Calculated properties

When Na2Li2CaBi2 (R-3m) is calculated with PET-MAD-S 1.6 (machine-learned potential), the C44 is 18.46 GPa, the Poisson's ratio (Voigt–Reuss–Hill average) is 0.183, the aggregate compressional wave velocity VP is 3.343 km/s, the polycrystalline transverse sound velocity is 2.082 km/s and the Debye temperature ΘD from the average sound velocity is 228.9 K.

When monoclinic Zr3SrBaO8 (#8) is calculated with BLYP (remark: doubtful: it includes the strain energy of another functional's geometry), the formation energy per atom is -3.4 eV atom⁻¹.

We ran r2SCAN on Föppl-structure LiO (-1.5% isotropic strain within the (10-10) plane) (remark: doubtful) and found that its direction-averaged hole mass mh (harmonic mean) is 2.293 m_e.

When cubic Al4MgCa (#216) is calculated with HSE12s, the average volume per atom is 20 Å3/atom.

When full-Heusler FeCo2Si is calculated with r2SCAN, the unit cell dimension a is 5.600 Å, the crystallographic density Dx is 7.632 g/cm3 and the mean nearest-neighbor separation is 2.425 Å. As measured, it has a = 5.64 Å (Heusler).

When cubic Au3Si (#221) is calculated with SCAN, the formation energy per atom is 0.2 eV atom⁻¹.

We ran TASK on trigonal VBaNaF6 (#149) (+0.5% isotropic strain within the (0001) plane) and found that its highest spin magnetic moment among all atomic sites is 1.970 Bohr magnetons.

When monoclinic H2CdF4 (#12) is calculated with optB88-vdW, the direction-averaged hole mass mh (harmonic mean) is 2.554 m_e.

We ran PBEsol on hexagonal CuLaGe (#194) (keeping the YbCuGe lattice) and found that its DOS within ~0.2 eV of EF is 0.568 states/eV per atom.

We ran r2SCAN on Rb2TeBr2Cl2I2 (C2/m) (-1.5% uniaxial strain along [010]) (remark: doubtful) and found that its electron effective mass is 0.54 m_e.

We ran r2SCAN on orthorhombic Co6Mn5Ge (#71) and found that its aggregate compressional wave velocity VP is 6.606 km/s, its polycrystalline transverse sound velocity is 3.792 km/s and its Debye temperature ΘD from the average sound velocity is 556.0 K.

We ran PET-MAD-S 1.6 (machine-learned potential) on orthorhombic ordered Al0.875Ga0.125P0.25As0.75 (#25) and found that its Debye temperature ΘD from the average sound velocity is 400.7 K.

When PbTe (P63/mmc) is calculated with r2SCAN, the C33 is 76.07 GPa, the C44 is 35.58 GPa, the Poisson's ratio (Voigt–Reuss–Hill average) is 0.278, the aggregate compressional wave velocity VP is 2.996 km/s, the polycrystalline transverse sound velocity is 1.662 km/s and the Debye temperature ΘD from the average sound velocity is 167.8 K. As measured, PbTe (Fm-3m) has a longitudinal speed of sound of 2910 m/s (300 K, ultrasonic pulse-echo). As measured, PbTe (cubic, Fm-3m) has a Debye temperature of 125 K (single crystal). As measured, PbTe (rock salt, Fm-3m) has a Poisson's ratio of 0.28 (ultrasonic sound velocity). As measured, PbTe (rock-salt, Fm-3m) has a transverse speed of sound of 1610 m/s (ultrasonic).

We ran PBEsol on cubic PdPt7 (#225) and found that its average volume per atom is 15 Å3/atom.

When tetragonal NdOAt (#129) is calculated with rVV10, the net spin moment is 1.0 Bohr magnetons per atom.

When CsO2I (C2/c) is calculated with PBEsol, the index of refraction at 193 nm is 1.770, the imaginary refractive index (193 nm) is 0.539 and the n∞ (orientational average) is 2.031.